Relaxed structures from a DFT study of these cases:
- methoxo(methyl)bis(methylcyclopentadienyl)hafnium adsorbed on a full inhibitor layer of aniline (bound by aniline → C6H6N* + ½ H2; 2.7 per nm²) on bare W(110)
- the reaction Hf(MeCp)2Me(OMe) → C14H19HfO* + H* (by C-H scission; Hf(MeCp)2Me(OMe) = methoxo(methyl)bis(methylcyclopentadienyl)hafnium) at a full inhibitor layer of aniline (bound by aniline → C6H6N* + ½ H2; 2.7 per nm²) on bare W(110)
- the reaction [C6H6N]* + Hf(MeCp)2Me(OMe) → Me* + [C6H6N]Hf(MeCp)2(OMe)* (Hf(MeCp)2Me(OMe) = methoxo(methyl)bis(methylcyclopentadienyl)hafnium) at a full inhibitor layer of aniline (bound by aniline → C6H6N* + ½ H2; 2.7 per nm²) on bare W(110)
- the reaction Hf(MeCp)2Me(OMe) → Hf(MeCp)2(OMe)* + Me* (Hf(MeCp)2Me(OMe) = methoxo(methyl)bis(methylcyclopentadienyl)hafnium) at a full inhibitor layer of aniline (bound by aniline → C6H6N* + ½ H2; 2.7 per nm²) on bare W(110)
- methoxo(methyl)bis(methylcyclopentadienyl)hafnium adsorbed on a full inhibitor layer of aniline (bound by aniline → C6H6N* + ½ H2; 2.7 per nm²), less one molecule per cell, on bare W(110)
- the reaction Hf(MeCp)2Me(OMe) → Hf(MeCp)2(OMe)* + Me* (Hf(MeCp)2Me(OMe) = methoxo(methyl)bis(methylcyclopentadienyl)hafnium) at a full inhibitor layer of aniline (bound by aniline → C6H6N* + ½ H2; 2.7 per nm²), less one molecule per cell, on bare W(110)

They can include metastable forms and reference structures, such as a clean host or a free molecule. Learned potentials proposed many of the starting structures, and made any amorphous part.

A slab (C38H44HfN4OW84), relaxed in r2SCAN+rVV10 with the first 42 atoms held:
172
Lattice="12.9382 0 0 -5.9863 11.47 0 0 0 30" pbc="T T F"
W 3.862 0.273 6
W 11.586 0.819 6
W 6.373 1.365 6
W 1.159 1.912 6
W 8.883 2.458 6
W 3.669 3.004 6
W -1.545 3.55 6
W 6.179 4.096 6
W 0.965 4.643 6
W 8.69 5.189 6
W 3.476 5.735 6
W -1.738 6.281 6
W 5.986 6.827 6
W 0.772 7.374 6
W 8.497 7.92 6
W 3.283 8.466 6
W -1.931 9.012 6
W 5.793 9.558 6
W 0.579 10.104 6
W -4.635 10.651 6
W 3.09 11.197 6
W 0 0 8.235
W 7.724 0.546 8.235
W 2.51 1.092 8.235
W 10.235 1.639 8.235
W 5.021 2.185 8.235
W -0.193 2.731 8.235
W 7.531 3.277 8.235
W 2.317 3.823 8.235
W 10.042 4.37 8.235
W 4.828 4.916 8.235
W -0.386 5.462 8.235
W 7.338 6.008 8.235
W 2.124 6.554 8.235
W -3.09 7.101 8.235
W 4.635 7.647 8.235
W -0.579 8.193 8.235
W 7.145 8.739 8.235
W 1.931 9.285 8.235
W -3.283 9.832 8.235
W 4.441 10.378 8.235
W -0.772 10.924 8.235
W 3.869 0.27 10.44
W 0.759 7.402 10.431
W 3.287 8.453 10.437
W 0.591 10.105 10.43
W 3.124 11.182 10.43
W 11.598 0.839 10.465
W 6.351 1.359 10.45
W 1.151 1.917 10.529
W 8.899 2.48 10.496
W 3.639 3.014 10.476
W -1.559 3.552 10.478
W 6.2 4.078 10.463
W 0.964 4.645 10.488
W 8.693 5.194 10.491
W 3.463 5.744 10.483
W -1.764 6.275 10.483
W 5.994 6.82 10.46
W 8.487 7.917 10.484
W -1.928 9.022 10.471
W 5.806 9.556 10.513
W -4.628 10.652 10.497
W 7.836 0.529 12.596
W 10.253 1.692 12.649
W 4.854 4.867 12.649
W -0.389 5.51 12.551
W 2.072 6.564 12.64
W -0.6 8.232 12.633
W 1.931 9.245 12.65
W -3.293 9.798 12.632
W 4.412 10.423 12.593
W 2.632 1.053 12.706
W 5.018 2.166 12.65
W -0.148 2.77 12.68
W 7.496 3.226 12.651
W 7.271 6.026 12.689
W -3.04 7.151 12.678
W 4.619 7.638 12.708
W 7.097 8.732 12.693
W -0.693 10.927 12.684
W 12.814 0.013 12.824
W 2.287 3.901 12.853
W 10.045 4.339 12.906
H 8.301 4.62 13.647
N 6.212 2.086 14.357
N 2.629 5.574 14.401
C 6.542 0.679 14.527
N 1.091 3.05 14.458
N -2.919 5.98 14.501
C 3.993 6.008 14.581
C -5.007 10.311 14.633
C -3.653 10.971 14.594
C 7.958 0.426 14.736
C 1.145 1.641 14.666
H 10.29 1.949 14.664
C 0.058 9.733 14.678
C 2.421 10.504 14.677
C 2.41 0.962 14.839
C 10.137 3.087 14.804
C 5.744 7.732 14.832
C 1.49 9.411 14.819
C -0.438 11.111 14.818
C 4.94 4.946 14.855
C 6.33 5.318 14.942
C 6.766 6.675 14.917
C 4.339 7.39 14.878
C -0.1 1.004 14.989
H -0.476 5.012 14.961
H 9.125 5.908 14.975
H 7.955 9.283 15.001
H 3.443 10.334 15.039
H -0.611 8.967 15.086
H -2.873 10.401 15.105
C 6.78 11.074 15.072
H 6.109 2.597 15.231
H 11.108 3.378 15.232
H 2.068 5.594 15.249
H 8.514 1.171 15.281
H 12.031 1.624 15.341
H 0.791 3.571 15.282
H 7.02 4.58 15.339
H 5.989 8.666 15.321
H 4.578 4.062 15.371
H 3.627 8.04 15.369
H 1.743 8.561 15.444
H 3.141 1.373 15.53
C -1.992 6.433 15.467
H 7.662 6.933 15.474
H 5.933 10.586 15.534
H -1.279 11.341 15.462
C -0.73 5.851 15.618
O 9.182 3.194 15.85
H -3.316 7.954 16.204
H 10.44 0.621 16.272
C -2.352 7.473 16.337
C 0.117 6.26 16.647
H 1.063 5.755 16.813
H 8.343 5.864 16.965
H 6.437 1.399 17.053
H 5.993 3.115 17.181
C 10.11 0.759 17.29
C -1.494 7.899 17.338
H 2.145 11.221 17.286
H -0.746 2.863 17.38
C -0.255 7.285 17.509
C 6.599 2.317 17.626
H 5.788 5.39 17.7
C 8.89 0.299 17.823
Hf 8.789 2.845 17.757
H -2.158 5.216 17.916
C 8.55 5.348 17.887
H -0.003 1.385 17.976
H -1.797 8.705 17.996
C -0.782 2.123 18.186
C 10.811 1.475 18.3
H 0.409 7.596 18.305
C 9.831 5.001 18.383
H 6.178 2.14 18.623
C 6.111 5.21 18.728
C 7.568 4.903 18.796
H -0.521 2.636 19.113
H 5.503 4.406 19.144
C 8.823 0.711 19.172
H 5.899 6.117 19.302
C 10.01 1.407 19.469
C 9.639 4.345 19.616
H 8.006 0.525 19.853
C 8.25 4.251 19.857
H 10.424 3.984 20.259
H 10.271 1.823 20.429
H 7.779 3.786 20.712

A slab (C24H24N4W84), relaxed in r2SCAN+rVV10 with the first 42 atoms held:
136
Lattice="12.9382 0 0 -5.9863 11.47 0 0 0 25" pbc="T T F"
W 3.862 0.273 6
W 11.586 0.819 6
W 6.373 1.365 6
W 1.159 1.912 6
W 8.883 2.458 6
W 3.669 3.004 6
W -1.545 3.55 6
W 6.179 4.096 6
W 0.965 4.643 6
W 8.69 5.189 6
W 3.476 5.735 6
W -1.738 6.281 6
W 5.986 6.827 6
W 0.772 7.374 6
W 8.497 7.92 6
W 3.283 8.466 6
W -1.931 9.012 6
W 5.793 9.558 6
W 0.579 10.104 6
W -4.635 10.651 6
W 3.09 11.197 6
W 0 0 8.235
W 7.724 0.546 8.235
W 2.51 1.092 8.235
W 10.235 1.639 8.235
W 5.021 2.185 8.235
W -0.193 2.731 8.235
W 7.531 3.277 8.235
W 2.317 3.823 8.235
W 10.042 4.37 8.235
W 4.828 4.916 8.235
W -0.386 5.462 8.235
W 7.338 6.008 8.235
W 2.124 6.554 8.235
W -3.09 7.101 8.235
W 4.635 7.647 8.235
W -0.579 8.193 8.235
W 7.145 8.739 8.235
W 1.931 9.285 8.235
W -3.283 9.832 8.235
W 4.441 10.378 8.235
W -0.772 10.924 8.235
W -1.56 3.561 10.445
W 0.762 7.398 10.439
W 3.288 8.449 10.441
W 0.59 10.105 10.433
W 3.116 11.169 10.419
W 3.868 0.259 10.457
W 11.59 0.842 10.46
W 6.35 1.363 10.462
W 1.158 1.925 10.501
W 8.894 2.468 10.479
W 3.639 3.006 10.491
W 6.205 4.074 10.461
W 0.966 4.647 10.493
W 8.691 5.186 10.483
W 3.461 5.74 10.489
W -1.754 6.291 10.477
W 5.996 6.824 10.473
W 8.49 7.925 10.502
W -1.925 9.023 10.473
W 5.8 9.548 10.507
W -4.63 10.647 10.495
W 7.855 0.539 12.561
W 10.253 1.728 12.617
W 4.846 4.843 12.629
W -0.383 5.509 12.572
W -0.598 8.23 12.633
W 4.402 10.404 12.567
W 12.855 0.08 12.686
W 2.627 1.058 12.707
W 5.051 2.14 12.659
W -0.202 2.793 12.662
W 7.513 3.279 12.726
W 10 4.378 12.707
W 7.291 6.008 12.666
W 2.086 6.555 12.664
W -3.052 7.127 12.685
W 4.625 7.627 12.732
W 1.933 9.23 12.668
W -3.336 9.795 12.703
W -0.681 10.913 12.706
W 7.118 8.771 12.768
W 2.251 3.859 12.858
N 6.336 2.129 14.365
N 0.996 2.84 14.44
N 2.64 5.539 14.426
N -2.995 5.74 14.427
C 6.708 0.739 14.547
C 1.119 1.411 14.597
C 4.022 5.932 14.589
C 2.549 10.532 14.628
C 8.128 0.475 14.72
C 0.176 9.794 14.745
C -3.458 10.851 14.714
C 2.439 0.854 14.849
C 4.944 4.835 14.807
C 6.37 5.147 14.797
C 5.845 7.587 14.809
C 1.603 9.454 14.839
C -4.681 9.994 14.771
C -0.286 11.181 14.834
C -0.051 0.633 14.921
H -0.684 4.564 14.906
H 9.037 5.703 14.876
C 6.842 6.505 14.86
C 4.418 7.304 14.88
C 6.979 10.695 14.928
H 3.584 10.342 14.957
H 6.083 2.602 15.234
H 7.033 4.401 15.227
H -0.494 9.043 15.178
H -2.619 10.405 15.241
H 11.993 1.134 15.271
H 8.747 1.187 15.261
H 0.743 3.316 15.304
H 4.573 3.97 15.35
H 2.077 5.619 15.269
C -2.047 6.114 15.414
H 3.755 7.958 15.434
H 6.138 8.475 15.35
H -4.569 9.118 15.406
H 6.143 10.178 15.376
H 3.085 1.379 15.548
H 7.7 6.698 15.501
H 1.873 8.614 15.469
H -1.114 11.445 15.484
C -0.838 5.431 15.555
H -3.267 7.7 16.194
C -2.335 7.156 16.305
C 0.047 5.768 16.577
H 0.945 5.178 16.736
C -1.436 7.507 17.3
C -0.237 6.814 17.445
H -1.676 8.323 17.973
H 0.454 7.072 18.238

A slab (C38H44HfN4OW84), relaxed in r2SCAN+rVV10 with the first 42 atoms held:
172
Lattice="12.9382 0 0 -5.9863 11.47 0 0 0 30" pbc="T T F"
W 3.862 0.273 6
W 11.586 0.819 6
W 6.373 1.365 6
W 1.159 1.912 6
W 8.883 2.458 6
W 3.669 3.004 6
W -1.545 3.55 6
W 6.179 4.096 6
W 0.965 4.643 6
W 8.69 5.189 6
W 3.476 5.735 6
W -1.738 6.281 6
W 5.986 6.827 6
W 0.772 7.374 6
W 8.497 7.92 6
W 3.283 8.466 6
W -1.931 9.012 6
W 5.793 9.558 6
W 0.579 10.104 6
W -4.635 10.651 6
W 3.09 11.197 6
W 0 0 8.235
W 7.724 0.546 8.235
W 2.51 1.092 8.235
W 10.235 1.639 8.235
W 5.021 2.185 8.235
W -0.193 2.731 8.235
W 7.531 3.277 8.235
W 2.317 3.823 8.235
W 10.042 4.37 8.235
W 4.828 4.916 8.235
W -0.386 5.462 8.235
W 7.338 6.008 8.235
W 2.124 6.554 8.235
W -3.09 7.101 8.235
W 4.635 7.647 8.235
W -0.579 8.193 8.235
W 7.145 8.739 8.235
W 1.931 9.285 8.235
W -3.283 9.832 8.235
W 4.441 10.378 8.235
W -0.772 10.924 8.235
W 3.866 0.258 10.435
W 6.209 4.093 10.429
W 0.771 7.405 10.442
W 11.587 0.831 10.453
W 6.37 1.351 10.462
W 1.153 1.907 10.53
W 8.89 2.47 10.48
W 3.662 2.997 10.499
W -1.553 3.543 10.462
W 0.973 4.636 10.485
W 8.707 5.201 10.469
W 3.47 5.742 10.489
W -1.747 6.282 10.474
W 5.99 6.824 10.461
W 8.483 7.916 10.469
W 3.274 8.458 10.455
W -1.94 9.013 10.459
W 5.791 9.56 10.512
W 0.575 10.107 10.454
W -4.634 10.653 10.496
W 3.081 11.189 10.486
W -0.376 5.484 12.538
W 10.209 1.676 12.614
W 5.015 2.162 12.592
W 7.496 3.262 12.563
W 4.893 4.835 12.644
W 2.116 6.531 12.63
W -3.309 9.786 12.607
W 4.423 10.41 12.605
W 7.741 0.529 12.712
W 2.608 1.04 12.711
W -0.153 2.754 12.671
W 7.311 6.015 12.663
W -3.054 7.115 12.668
W 4.644 7.628 12.737
W -0.594 8.221 12.657
W 7.092 8.743 12.677
W 1.936 9.239 12.746
W -0.759 10.943 12.657
W 12.792 0.018 12.84
W 10.048 4.369 12.785
W 2.285 3.884 12.884
N 2.661 5.554 14.424
N 1.029 3.05 14.464
N -2.957 5.889 14.457
H 9.92 1.88 14.627
C 9.879 3.017 14.601
C 4.056 5.905 14.588
C -5.1 10.336 14.61
C -3.736 10.981 14.594
C 1.036 1.643 14.664
C 6.379 5.062 14.749
C 0.417 8.698 14.72
C -0.712 9.61 14.709
C 2.308 0.97 14.83
C 4.947 4.777 14.81
C 5.922 7.514 14.804
C 1.963 10.622 14.841
H -0.618 4.761 14.868
H 9.057 5.855 14.87
C 6.895 6.409 14.853
C 4.499 7.26 14.887
C 1.761 9.188 14.908
H 7.873 9.287 14.918
C -0.486 11.035 14.887
C 6.845 0.054 15.039
C -0.205 1.011 15.021
H 8.927 3.159 15.126
H 7.018 4.264 15.128
H 0.244 7.693 15.09
H -1.642 9.218 15.099
C 6.685 11.077 15.089
H -2.993 10.442 15.182
H 2.923 10.975 15.181
H 10.684 3.333 15.279
H 0.698 3.569 15.273
H 2.11 5.606 15.28
H 6.223 8.416 15.326
H 4.722 0.133 15.38
H 11.91 1.629 15.352
H 6.357 1.93 15.37
H 4.578 3.922 15.369
C -2.056 6.19 15.499
H 7.726 6.576 15.535
H 3.888 7.918 15.486
H 2.424 8.604 15.528
H 5.836 10.567 15.528
N 7.102 1.282 15.645
H 2.989 1.371 15.573
C -0.841 5.515 15.631
H 10.028 0.627 16.187
H -3.337 7.675 16.377
C -2.404 7.127 16.483
C -0.013 5.743 16.728
H 4.458 2.219 16.855
H 0.903 5.172 16.851
H 9.494 4.573 17.066
C 9.733 0.666 17.222
H 8.042 5.558 17.34
H 2.663 10.208 17.542
H -0.996 11.122 17.508
O 7.772 3.543 17.55
C -1.57 7.365 17.567
Hf 7.471 1.646 17.739
C 8.584 4.667 17.672
C -0.373 6.667 17.704
C 4.935 1.876 17.762
H 10.504 2.653 17.828
H 5.305 4.634 17.86
C 3.018 11.15 17.934
C 5.214 0.524 18.105
C 9.988 1.741 18.091
H -1.86 8.098 18.312
H 0.27 6.838 18.558
H 8.886 4.83 18.715
C 5.379 2.712 18.804
C 5.243 4.195 18.858
C 8.843 0.155 19.256
H 4.279 4.475 19.293
C 5.847 0.528 19.357
C 9.429 1.44 19.359
H 6.028 4.643 19.469
C 5.992 1.88 19.774
H 0.178 11.124 19.901
H 2.377 11.101 20.067
H 9.185 3.309 20.408
C 9.509 2.283 20.591
H 6.435 2.22 20.699
H 10.538 2.331 20.957
H 8.893 1.87 21.39

A slab (C38H44HfN4OW84), relaxed in r2SCAN+rVV10 with the first 42 atoms held:
172
Lattice="12.9382 0 0 -5.9863 11.47 0 0 0 30" pbc="T T F"
W 3.862 0.273 6
W 11.586 0.819 6
W 6.373 1.365 6
W 1.159 1.912 6
W 8.883 2.458 6
W 3.669 3.004 6
W -1.545 3.55 6
W 6.179 4.096 6
W 0.965 4.643 6
W 8.69 5.189 6
W 3.476 5.735 6
W -1.738 6.281 6
W 5.986 6.827 6
W 0.772 7.374 6
W 8.497 7.92 6
W 3.283 8.466 6
W -1.931 9.012 6
W 5.793 9.558 6
W 0.579 10.104 6
W -4.635 10.651 6
W 3.09 11.197 6
W 0 0 8.235
W 7.724 0.546 8.235
W 2.51 1.092 8.235
W 10.235 1.639 8.235
W 5.021 2.185 8.235
W -0.193 2.731 8.235
W 7.531 3.277 8.235
W 2.317 3.823 8.235
W 10.042 4.37 8.235
W 4.828 4.916 8.235
W -0.386 5.462 8.235
W 7.338 6.008 8.235
W 2.124 6.554 8.235
W -3.09 7.101 8.235
W 4.635 7.647 8.235
W -0.579 8.193 8.235
W 7.145 8.739 8.235
W 1.931 9.285 8.235
W -3.283 9.832 8.235
W 4.441 10.378 8.235
W -0.772 10.924 8.235
W 3.866 0.265 10.442
W 6.203 4.091 10.427
W 0.769 7.397 10.429
W 3.282 8.456 10.445
W 0.575 10.114 10.444
W 11.589 0.835 10.455
W 6.367 1.357 10.473
W 1.156 1.909 10.539
W 8.882 2.462 10.484
W 3.669 2.997 10.514
W -1.553 3.542 10.456
W 0.977 4.635 10.493
W 8.704 5.19 10.473
W 3.467 5.741 10.495
W -1.748 6.274 10.459
W 5.995 6.829 10.463
W 8.49 7.926 10.467
W -1.935 9.018 10.46
W 5.796 9.565 10.52
W -4.637 10.656 10.5
W 3.093 11.187 10.466
W 10.214 1.697 12.609
W 5.069 2.158 12.618
W 7.572 3.256 12.625
W 4.91 4.85 12.647
W -0.377 5.497 12.551
W 7.301 6.049 12.638
W -0.608 8.165 12.593
W -3.294 9.791 12.615
W 4.373 10.443 12.625
W 7.718 0.535 12.744
W 2.625 1.032 12.729
W -0.161 2.774 12.693
W 10.046 4.411 12.739
W 2.091 6.537 12.66
W -3.065 7.136 12.661
W 4.61 7.647 12.702
W 7.065 8.755 12.707
W 1.917 9.248 12.664
W -0.744 10.913 12.702
W 12.767 0.032 12.842
W 2.305 3.874 12.881
C 9.324 3.041 14.408
N 2.671 5.525 14.427
N -3.009 5.916 14.445
N 1.034 3.066 14.471
C 0.173 9.386 14.467
H 9.737 1.999 14.609
C 4.039 5.958 14.599
C -5.189 10.353 14.598
C -3.813 10.966 14.574
C 1.008 1.657 14.668
H 8.236 2.906 14.682
C 2.38 10.443 14.67
C 2.27 0.95 14.834
C 5.015 4.913 14.818
C 6.416 5.304 14.806
C 5.767 7.716 14.817
H -0.416 8.48 14.752
C 1.604 9.212 14.779
H 9.007 5.848 14.863
C 6.814 6.684 14.858
C 4.37 7.345 14.87
H 7.769 9.305 14.916
C -0.505 10.633 14.901
C 7.703 0.272 14.954
C -0.244 1.051 15.033
H -0.7 4.784 14.985
H 3.42 10.398 15.025
H -3.073 10.379 15.124
C 6.615 11.119 15.092
H 9.753 3.636 15.221
H 7.087 4.571 15.237
C 6.304 0.271 15.26
H 11.87 1.683 15.342
H 0.72 3.598 15.281
H 4.736 4.005 15.331
H 2.107 5.572 15.274
H 5.986 8.637 15.343
H 3.661 7.983 15.38
H 8.281 1.022 15.476
C -2.111 6.288 15.478
H 7.687 6.929 15.46
H 1.884 8.41 15.455
H -1.404 10.517 15.498
H 5.753 10.636 15.533
H 2.928 1.319 15.612
C -0.898 5.621 15.661
H 4.759 1.312 15.815
N 5.759 1.305 15.99
H -3.367 7.871 16.205
C -2.439 7.328 16.358
H 3.493 3.281 16.613
C -0.037 5.981 16.694
H 0.88 5.422 16.862
H 8.342 5.249 17.029
H 9.135 1.042 17.349
H 5.232 5.487 17.281
H 1.269 10.578 17.306
C -1.566 7.702 17.37
O 7.224 3.611 17.537
C -0.356 7.033 17.545
C 3.841 3.016 17.602
H 9.274 3.864 17.627
C 8.334 4.421 17.747
H 3.189 0.884 17.793
Hf 6.198 2.019 17.957
H -1.829 8.526 18.024
C 8.406 0.837 18.118
C 1.435 11.293 18.098
C 3.668 1.75 18.228
C 4.837 5.317 18.283
H 0.321 7.32 18.34
H 3.949 5.946 18.402
C 4.492 3.884 18.505
H 8.324 4.861 18.753
H 5.582 5.654 19.005
C 8.273 1.545 19.335
C 0.69 11.392 19.295
C 4.223 1.828 19.513
H -0.127 10.746 19.583
H 8.877 2.384 19.65
C 4.769 3.132 19.675
C 7.216 0.98 20.079
H 4.234 1.035 20.243
H 5.259 3.514 20.559
C 6.868 1.33 21.488
H 5.806 1.216 21.702
H 7.157 2.354 21.725
H 7.407 0.672 22.176

A slab (C24H24N4W84), relaxed in r2SCAN+rVV10 with the first 42 atoms held:
136
Lattice="12.9382 0 0 -5.9863 11.47 0 0 0 25" pbc="T T F"
W 3.862 0.273 6
W 11.586 0.819 6
W 6.373 1.365 6
W 1.159 1.912 6
W 8.883 2.458 6
W 3.669 3.004 6
W -1.545 3.55 6
W 6.179 4.096 6
W 0.965 4.643 6
W 8.69 5.189 6
W 3.476 5.735 6
W -1.738 6.281 6
W 5.986 6.827 6
W 0.772 7.374 6
W 8.497 7.92 6
W 3.283 8.466 6
W -1.931 9.012 6
W 5.793 9.558 6
W 0.579 10.104 6
W -4.635 10.651 6
W 3.09 11.197 6
W 0 0 8.235
W 7.724 0.546 8.235
W 2.51 1.092 8.235
W 10.235 1.639 8.235
W 5.021 2.185 8.235
W -0.193 2.731 8.235
W 7.531 3.277 8.235
W 2.317 3.823 8.235
W 10.042 4.37 8.235
W 4.828 4.916 8.235
W -0.386 5.462 8.235
W 7.338 6.008 8.235
W 2.124 6.554 8.235
W -3.09 7.101 8.235
W 4.635 7.647 8.235
W -0.579 8.193 8.235
W 7.145 8.739 8.235
W 1.931 9.285 8.235
W -3.283 9.832 8.235
W 4.441 10.378 8.235
W -0.772 10.924 8.235
W -1.552 3.557 10.448
W 0.765 7.403 10.432
W 3.286 8.456 10.447
W 0.59 10.11 10.433
W 3.105 11.173 10.441
W 3.882 0.287 10.456
W 11.589 0.843 10.463
W 6.358 1.352 10.467
W 1.155 1.917 10.529
W 8.888 2.457 10.481
W 3.65 3.008 10.505
W 6.198 4.07 10.453
W 0.967 4.644 10.494
W 8.695 5.192 10.471
W 3.464 5.741 10.488
W -1.754 6.285 10.466
W 5.99 6.818 10.464
W 8.487 7.918 10.484
W -1.934 9.019 10.462
W 5.802 9.557 10.515
W -4.633 10.659 10.494
W 10.265 1.713 12.585
W 7.563 3.313 12.608
W 4.869 4.821 12.642
W -0.39 5.513 12.556
W 2.078 6.564 12.645
W -0.603 8.203 12.614
W -3.282 9.79 12.606
W 4.398 10.421 12.599
W 7.817 0.549 12.677
W 2.62 1.049 12.698
W -0.186 2.781 12.69
W 10.021 4.396 12.71
W 7.287 6.028 12.679
W -3.065 7.131 12.669
W 4.619 7.635 12.72
W 7.078 8.748 12.686
W 1.924 9.261 12.69
W -0.706 10.897 12.675
W 12.788 0.026 12.83
W 5.08 2.133 12.788
W 2.258 3.895 12.862
N 2.611 5.567 14.409
N 9.923 5.759 14.431
N 1.017 3.047 14.464
C 3.992 5.952 14.572
C 0.118 9.557 14.617
C -5.156 10.334 14.576
C -3.789 10.967 14.555
C 6.304 0.567 14.657
C 1.01 1.638 14.668
N 5.702 1.86 14.686
C 2.357 10.602 14.72
C 7.754 0.476 14.83
C 2.284 0.949 14.811
C 4.891 4.837 14.811
C 6.313 5.131 14.79
C 5.815 7.58 14.841
C 1.561 9.395 14.836
C -0.527 10.862 14.821
H -0.62 4.802 14.913
H 9.002 5.705 14.851
C 6.805 6.486 14.873
C 4.398 7.311 14.89
H 7.813 9.283 14.887
C -0.237 1.016 15.027
H -0.484 8.698 14.959
H -3.032 10.375 15.078
H 3.39 10.538 15.077
C 6.634 11.082 15.068
H 6.96 4.343 15.175
H 11.867 1.637 15.335
H 0.7 3.573 15.274
H 2.051 5.631 15.255
H 8.247 1.234 15.428
H 4.507 3.997 15.378
C -2.121 6.206 15.433
H 3.724 7.986 15.401
H 6.107 8.489 15.352
H -1.407 10.954 15.448
H 2.994 1.335 15.539
H 7.655 6.655 15.532
H 1.888 8.591 15.487
H 5.784 10.58 15.512
H 5.342 2.162 15.587
C -0.855 5.64 15.577
H -3.481 7.682 16.203
C -2.509 7.216 16.325
C -0.012 6.046 16.608
H 0.94 5.548 16.769
C -1.653 7.639 17.331
C -0.398 7.053 17.483
H -1.968 8.428 18.004
H 0.262 7.368 18.281

A slab (C32H38HfN3OW84), relaxed in r2SCAN+rVV10 with the first 42 atoms held:
159
Lattice="12.9382 0 0 -5.9863 11.47 0 0 0 27.5" pbc="T T F"
W 3.862 0.273 6
W 11.586 0.819 6
W 6.373 1.365 6
W 1.159 1.912 6
W 8.883 2.458 6
W 3.669 3.004 6
W -1.545 3.55 6
W 6.179 4.096 6
W 0.965 4.643 6
W 8.69 5.189 6
W 3.476 5.735 6
W -1.738 6.281 6
W 5.986 6.827 6
W 0.772 7.374 6
W 8.497 7.92 6
W 3.283 8.466 6
W -1.931 9.012 6
W 5.793 9.558 6
W 0.579 10.104 6
W -4.635 10.651 6
W 3.09 11.197 6
W 0 0 8.235
W 7.724 0.546 8.235
W 2.51 1.092 8.235
W 10.235 1.639 8.235
W 5.021 2.185 8.235
W -0.193 2.731 8.235
W 7.531 3.277 8.235
W 2.317 3.823 8.235
W 10.042 4.37 8.235
W 4.828 4.916 8.235
W -0.386 5.462 8.235
W 7.338 6.008 8.235
W 2.124 6.554 8.235
W -3.09 7.101 8.235
W 4.635 7.647 8.235
W -0.579 8.193 8.235
W 7.145 8.739 8.235
W 1.931 9.285 8.235
W -3.283 9.832 8.235
W 4.441 10.378 8.235
W -0.772 10.924 8.235
W 3.872 0.276 10.44
W -1.555 3.555 10.448
W 0.76 7.4 10.44
W 3.289 8.446 10.45
W 0.591 10.105 10.43
W 3.115 11.166 10.421
W 11.591 0.839 10.465
W 6.355 1.364 10.465
W 1.151 1.92 10.534
W 8.881 2.453 10.477
W 3.639 3.012 10.483
W 6.205 4.083 10.472
W 0.959 4.647 10.496
W 8.69 5.18 10.47
W 3.462 5.742 10.488
W -1.749 6.297 10.468
W 6 6.815 10.471
W 8.495 7.911 10.495
W -1.927 9.027 10.477
W 5.81 9.551 10.517
W -4.629 10.659 10.502
W 7.846 0.521 12.593
W 10.253 1.693 12.603
W 10.017 4.356 12.603
W 4.851 4.862 12.636
W -0.432 5.52 12.571
W -0.598 8.245 12.627
W -3.278 9.831 12.619
W 4.411 10.415 12.584
W 2.636 1.064 12.707
W 5.034 2.157 12.655
W -0.198 2.793 12.702
W 7.525 3.264 12.719
W 7.354 5.993 12.722
W 2.055 6.555 12.664
W -3.089 7.124 12.673
W 4.627 7.619 12.721
W 7.097 8.737 12.701
W 1.935 9.244 12.671
W -0.687 10.931 12.701
W 12.8 0.028 12.835
W 2.269 3.905 12.862
N 6.277 2.131 14.374
N 2.651 5.554 14.424
N 1.008 3.084 14.462
C 6.614 0.73 14.558
C 4.025 5.969 14.594
C -5.098 10.356 14.597
C -3.738 11.009 14.583
C 1.017 1.678 14.68
C 0.08 9.783 14.726
C 2.459 10.524 14.701
C 8.029 0.459 14.761
C 2.299 1.001 14.823
C 4.966 4.89 14.826
C 1.51 9.447 14.846
C -0.386 11.171 14.837
C 6.379 5.241 14.876
C 6.803 6.606 14.913
C 4.382 7.346 14.892
C 5.79 7.668 14.853
H 7.87 9.309 14.918
C -0.217 1.035 15.033
H -1.99 7.398 15.039
H 3.481 10.334 15.05
H -2.961 10.455 15.122
C 6.681 11.098 15.078
H 6.043 2.62 15.238
H 0.633 3.631 15.235
H -0.589 9.04 15.169
H 8.638 1.185 15.291
H 11.877 1.64 15.345
H 7.064 4.512 15.297
H 2.119 5.497 15.29
H 9.579 6.323 15.347
H 6.047 8.597 15.348
H 4.596 4.019 15.36
H 0.138 6.258 15.378
H 7.718 6.833 15.44
H 3.676 8.002 15.386
H 1.77 8.584 15.449
H 5.836 10.59 15.525
H -1.243 11.418 15.458
H 2.998 1.406 15.552
H -1.825 4.458 15.603
C -2.821 7.195 15.738
H -3.484 8.063 15.759
C -0.107 5.709 16.287
C -1.176 4.773 16.411
H 7.776 9.052 17.299
H 1.657 7.652 17.361
C 0.523 5.843 17.546
H 2.638 6.194 17.548
H -3.607 9.856 17.494
H 0.286 10.176 17.464
C -1.219 4.347 17.749
H 7.93 6.447 17.652
Hf -1.826 6.823 17.729
O -0.78 8.446 17.717
C 1.713 6.686 17.864
C -4.384 9.296 18.023
H 11.027 3.632 18.164
C -0.423 9.717 18.162
H -1.299 10.377 18.238
C 8.667 6.727 18.392
C -0.199 5.036 18.46
C -3.86 8.057 18.673
H -4.822 9.97 18.764
H 1.789 6.87 18.937
C 9.372 5.846 19.239
H 0.05 9.665 19.15
H 9.257 4.775 19.276
H 0.036 4.919 19.509
C -2.891 7.983 19.699
C -2.692 6.624 20.041
H -2.363 8.825 20.123
H -2.025 6.251 20.803
